We ran r²SCAN+U on LiCu3Mn5O12 [I212121] and found that its net spin moment is 0.7 Bohr magnetons per atom.

We ran r2SCAN meta-GGA on Fe3Ir5B2 [P4/mbm] and found that its net spin moment is 1.3 Bohr magnetons per atom.

We ran r2SCAN meta-GGA on Co2FeSi [Fm-3m] and found that its bulk elastic modulus is 227 GPa.

We ran r²SCAN+U on rhombohedral scandium tungsten oxide (Sc₃WO₆) [R3̄] and found that its largest local moment is 1.46 μ_B, its magnetization is 0.00 T and its ferromagnetic stabilization energy relative to the lowest competing magnetic order is -293 meV per magnetic atom.

When HfFeSi3 [Amm2] is calculated with r2SCAN meta-GGA, the largest local moment is 1.56 μ_B, the magnetization is 0.11 T, the magnitude of the spin polarization at the Fermi level is 1 % and the ferromagnetic stabilization energy relative to the lowest competing magnetic order is -8.1 meV per magnetic atom.

We ran r2SCAN meta-GGA on tetragonal tungsten iron boride (WFe₅B₂) [I4/mcm] and found that its E_f is 0.2 eV atom⁻¹.

When trigonal yttrium oxide (Y₄O₅) [P3̄m1] is calculated with r2SCAN meta-GGA (remark: the magnetic order is undecided), the net spin moment is 0.0 Bohr magnetons per atom.

When monoclinic K₅Sr₃Nb₄Mo₄O₂₄ [C2] is calculated with DFT (PBEsol), the net spin moment is 0.0 Bohr magnetons per atom.

When trigonal tin niobium selenide (SnNbSe₄) [P312] is calculated with r²SCAN+rVV10 (remark: the magnetic order is undecided), the largest local moment is 0.56 μ_B, the magnetization is 0.07 T and the magnitude of the spin polarization at the Fermi level is 28 %.

When rhombohedral MgPNS₂ [R3̄] is calculated with r²SCAN+rVV10, the ρ_calc is 2.40 g cm⁻³, the decomposition energy ΔE_d (compound minus competing phases) is 140 meV per atom and the cohesive energy (E_coh) is 4.10 eV atom⁻¹.

We ran r2SCAN meta-GGA on Gd2Hf2O7 [Fd-3m] and found that its net spin moment is 0.0 Bohr magnetons per atom.

When rhombohedral Hf₄Nb₂Fe₇ intermetallic [R3̄m] (double counting: fixed, bands: r2scan, kelvin: 600) is calculated with r²SCAN+DMFT at 600 K with a fixed double counting, paramagnetic, the paramagnetic DMFT band gap is 0.0 eV, the largest long-lived local moment of the paramagnet along a single axis from dynamical mean-field theory is 0.85 μ_B and the largest instantaneous local magnetic moment along one axis from DMFT is 1.98 μ_B.